First-principles data

Task: estimate the r²SCAN result for Ti3P-type La3Ge [P42/n].
Answer: density 6.28 g/cm³, energy above competing phases 11 meV/atom and cohesive energy 4.49 eV/atom

Experimentally, NaSbO3 (brizziite, R-3) has a density of 4.95 g/cm³ (calculated from X-ray cell).
Task: estimate the r²SCAN result for perovskite NaSbO3 [Pnma, orthorhombic].
Answer: density 5.67 g/cm³, energy above competing phases 49 meV/atom and cohesive energy 4.17 eV/atom

Task: estimate the r²SCAN result for ScFe2Si2 [Pbcm, orthorhombic].
Answer: density 5.37 g/cm³, energy above competing phases -45 meV/atom and cohesive energy 5.11 eV/atom

Q: What does r²SCAN give for Rh6CuGa5 [Cmmm, orthorhombic]?
A: The density is 10.68 g/cm³, the energy above competing phases is -14 meV/atom, the cohesive energy is 4.90 eV/atom and the states at Fermi level is 0.24 per eV per atom.

Q: What does r²SCAN give for CaRh3B2 [P6/mmm, hexagonal]?
A: The density is 7.88 g/cm³, the energy above competing phases is -10 meV/atom, the cohesive energy is 5.82 eV/atom and the states at Fermi level is 0.18 per eV per atom.

As measured, NdTe (cubic, Fm-3m) has a density of 7.4 g/cm³ (theoretical density).
Task: estimate the r²SCAN result for NdTe [Fm-3m, cubic] (spin-unpolarized).
Answer: density 7.02 g/cm³ and states at Fermi level 0.561 per eV per atom

Task: estimate the r²SCAN result for Sr2OTe [P4/nmm, tetragonal].
Answer: density 4.86 g/cm³, energy above competing phases 1 meV/atom and cohesive energy 4.68 eV/atom

Task: estimate the r²SCAN result for Co2Sn [Cmcm, orthorhombic].
Answer: density 9.45 g/cm³, energy above competing phases 283 meV/atom, cohesive energy 3.95 eV/atom and states at Fermi level 0.69 per eV per atom

Q: What does r²SCAN give for Pd4B [C2/c, monoclinic]?
A: The density is 10.66 g/cm³, the energy above competing phases is -4 meV/atom, the cohesive energy is 4.76 eV/atom and the states at Fermi level is 0.28 per eV per atom.

Task: estimate the r²SCAN result for MgHgSn2P4 [I-4, tetragonal].
Answer: density 4.83 g/cm³, energy above competing phases 36 meV/atom and cohesive energy 2.99 eV/atom

Task: estimate the r2SCAN+rVV10 result for In8BiAs7 [F-43m, cubic].
Answer: density 5.86 g/cm³, energy above competing phases 24 meV/atom, cohesive energy 3.12 eV/atom and states at Fermi level 0.00 per eV per atom

Q: What does r2SCAN+U give for Ba2Ti11O24 [P1]?
A: The density is 4.35 g/cm³ and the energy above competing phases is 28 meV/atom.